First-principles data

PBE run on Mg3Zn4O7 [R3m], R3m order with 43% unlike pairs finished: relative energy vs. the R3m ordering with 29% heteroatomic pairs = -3.432 meV/atom